First-principles data

1. orthorhombic Au2TiSi in Pmmn: PET-MAD, harmonic, on a structure that the potential relaxed and DFT didn't minimum optical mode frequency at Γ from a machine-learning force field (MLFF, imaginary modes negative) 5 cm^-1, MLIP highest zone-center phonon frequency without the non-analytical correction 480 cm^-1, lowest phonon frequency at cell-doubling wavevectors from a machine-learning potential (negative if imaginary) 3 cm^-1, largest imaginary phonon frequency from a machine-learning potential (given as negative, 0 if none) 0 cm^-1, phonon ω_max (MLIP) 490 cm^-1, ⟨ωph⟩ (ML potential) 183 cm^-1
2. monoclinic MnFeSc2O6 in P21/m: r2SCAN+U density 4.44 g cm⁻³, energy relative to competing phases 15 meV per atom
3. FeCoSi in Pnma: r2SCAN largest site-resolved magnetic moment 2.41 μ_B, μ_0M_s 1.14 T, unsigned degree of spin polarisation at EF 28 %, energy advantage of parallel spin alignment over the best alternative arrangement 37 meV per magnetic atom
4. cubic KCrTe2 in Fd-3m: r2SCAN+rVV10 elastic shear modulus 25 GPa, Young's modulus E 63 GPa
5. monoclinic BiNbReO6 in P21: HSE06 atomic volume 13.5 Å³/atom
6. orthorhombic beryllium silicon nitride(1 0 0) surface in Pna21: r2SCAN surface energy per unit area 2.62 J m⁻²
7. tetragonal SrSnAs2 in I-42d: r2SCAN+rVV10 density 4.99 g cm⁻³, E_coh 3.55 eV atom⁻¹
8. rhombohedral AgVI3 in R3c: r2SCAN+U+rVV10 elastic shear modulus 14 GPa, Young's modulus E 37 GPa